DFT results

[rev-vdW-DF2//r2SCAN+rVV10] a-Si3N4 slab terminated by NH2 (4.3 nm⁻²) and NH (4.3 nm⁻²), reaction N-H* + HfCp(NMe2)3 → N-Hf(C5H5)(NMe2)2* + HNMe2 (HfCp(NMe2)3 = (cyclopentadienyl)tris(dimethylamido)hafnium) at a full inhibitor layer of butyltrihydroxysilane (bound by Si(nBu)(OH)3 + NH2* → SiC4H11O3* + NH3; 3.4 per nm²), less one molecule per cell,, 1.16 nm² of surface per supercell (remark: not checked against measurements; an unconfirmed saddle; its edge-sharing tetrahedra may be unusually reactive; one patch of a glass that a learned potential made; the reference layer relaxed to a lower form; the slab has a lower form): ETS − E(separated reactants) = 1.35 eV, activation barrier from the adsorbed state = 2.47 eV, change in transition-state energy due to the inhibitor (inhibited − uninhibited, most favorable site on each) = 1.65 eV
[ωB97M-V//r2SCAN+rVV10 with a CCSD(T) cluster correction] H/Si0.5Ge0.5(100)-(2×1) (two H per dimer, one on each atom), reaction Ge-H* + SiH3Me → Ge-SiH2Me* + H2 (SiH3Me = methylsilane), 1.22 nm² of surface per supercell (remark: r2SCAN+rVV10 missed its lab check on barriers; one random arrangement of the alloy): ETS − E(separated reactants) = 2.02 eV